Calculated properties

1. amorphous InGaZnO4 generated with a cooling rate of 3 K/ps, In atom (with a share of the trapped electrons; neighbours O at 2.05, 2.20 and 2.29 Å; H at 1.79 Å; nearest metal In at 2.85 Å; 1.79 Å from the defect) at an O vacancy holding one H (charge -1; as H on metal; the missing O was bonded to 3 In; nearest metals In at 1.9 Å, In at 1.9 Å, In at 2.0 Å, Zn at 2.9 Å and Ga at 3.5 Å): HSE06 on r2SCAN geometries (remark: such values missed their lab check, which had only other elements; a learned potential made the glass; metals trap two of the electrons, and in HSE06 such forms are almost never as stable as charge +1; includes a lasting rearrangement of the glass) ¹¹⁵In quadrupole coupling C_Q (eQV_zz/h) 220 MHz, quadrupole asymmetry parameter η 0.68